{"compound": "La2Cu3SnGe4", "space_group": "P-4m2", "method": "r2SCAN", "N(EF) with SOC [per eV per atom]": 0.25}
{"compound": "hexagonal Zn3Pt2Sc", "space_group": "P6/mmm", "method": "r2SCAN", "N(EF) with SOC [per eV per atom]": 0.52, "E_coh (SOC) [eV/atom]": 3.83}
{"compound": "monoclinic Pt2Sr2Si", "space_group": "C2/c", "method": "r2SCAN", "N(EF) with SOC [per eV per atom]": 0.38}
{"compound": "HfCuIn", "space_group": "P63mc", "method": "r2SCAN", "N(EF) with SOC [per eV per atom]": 0.22}
{"compound": "orthorhombic Pt3Ni3Cr2", "space_group": "Pmmm", "method": "r2SCAN", "N(EF) with SOC [per eV per atom]": 1.15, "E_coh (SOC) [eV/atom]": 4.71}
{"compound": "tetragonal InTh8", "space_group": "I4/mmm", "method": "r2SCAN", "N(EF) with SOC [per eV per atom]": 1.26}
{"compound": "rhombohedral Pa3MgRb3S8", "space_group": "R-3m", "method": "r²SCAN+rVV10", "N(EF) with SOC [per eV per atom]": 0.63}
{"compound": "tetragonal Mn3Ta2Zr", "space_group": "P4/mmm", "method": "r2SCAN", "N(EF) with SOC [per eV per atom]": 0.60, "E_coh (SOC) [eV/atom]": 5.09}
{"compound": "triclinic Ga4PtRh7", "space_group": "P-1", "method": "r2SCAN", "N(EF) with SOC [per eV per atom]": 0.70}
{"compound": "tetragonal Ho9CSb5O4", "space_group": "P4/n", "method": "r2SCAN", "N(EF) with SOC [per eV per atom]": 0.06}
{"compound": "monoclinic La2CaSr3Te6", "space_group": "C2/m", "method": "r²SCAN+rVV10", "N(EF) with SOC [per eV per atom]": 0.43}
{"compound": "tetragonal Zn8Ir", "space_group": "I4/mmm", "method": "r2SCAN", "N(EF) with SOC [per eV per atom]": 0.26, "E_coh (SOC) [eV/atom]": 2.10}